Simulation summary

Compound; System; Theory; Remark; Rh-C distance in the transition state (breaking bond) [Å]; Magnitude of the transition state's imaginary frequency (rigid slab) [cm-1]; Net Bader charge on the adsorbate in the transition state [e]; Zero-point correction to the forward barrier [eV]
breakdown of Rh(CH2CHCH2)(CO)2* into Rh(CO)2* and CH2CHCH2* on an Rh(111) surface carrying a preadsorbed O layer of 7.9 atoms per nm²; surface cell area 1.01 nm²; rev-vdW-DF2; "the layer rearranges into a higher form than its reference, and a lower one may exist; the search may have missed a lower arrangement of the layer; DFT didn't follow the whole path"; 2.36; 119; 0.10; -0.04